Simulation summary

Within MACE-MPA-0 (machine-learned potential), monoclinic Ga2BeO4 (space group P21/m, No. 11) is found to have a volume per atom of 12 Å³ per atom.